First-principles data

Compound; Space group; System; Functional; Remark; Result
As2BaRu2; -; (101)-oriented slab, about 8 Å thick (on the ordered crystal's own axes), with Sb for the outermost As; BLYP; -; computed bandgap 0.0 eV
Co2Ge2Y(100) slab; P4/nmm; 6.0 Å film; SG4; -; surface energy γ 1.8 J/m²
Nb2O8TiW(100) slab; Cmmm; 10.2 Å film; PET-MAD-S 1.6 (machine-learned potential); -; surface energy γ 1.1 J/m²
GeLa2Rh3; R-3m; In replacing Ge (In_{Ge}), 1 in 4; hybrid DFT (HSE06); -; density of electronic states g(E) within roughly 0.4 eV on either side of the Fermi level 0.390 states/eV per atom
Ir2NbSb2Y; Pmn2_1; -; DFT (r2SCAN); -; harmonic average of the effective mass of holes over crystal directions 0.519 m_e
Cu2Sn3(0001) slab; R-3c; 10.5 Å film; hybrid DFT (HSE06); doubtful: it includes the strain energy of another functional's geometry; surface energy γ 0.8 J/m²
Cd2HgAsI3; Pm; Au substituting for Cd (site 2 of 2), 1 in 8; hybrid DFT (HSE06); -; "computed widest gap in the density of states around EF 1.111 eV; computed HOMO-LUMO gap 0.000 eV"
Ag14SnGe; Amm2; neutral Ag vacancy (site 5 of 7), 32-atom cell; r²SCAN-L; -; density of electronic states g(E) within roughly 0.4 eV on either side of the Fermi level 0.302 states/eV per atom